First-principles data

CHCHCO adsorbed on Rh(111) was studied in rev-vdW-DF2, where its closest C(ads)–Rh(surf) contact equals 1.99 Å, its closest O(ads)–Rh(surf) contact equals 2.13 Å, its maximum C-H bond length within the adsorbate equals 1.11 Å, its d_max(C-C) within the adsorbate equals 1.45 Å and its d_C–O of the adsorbed species equals 1.28 Å.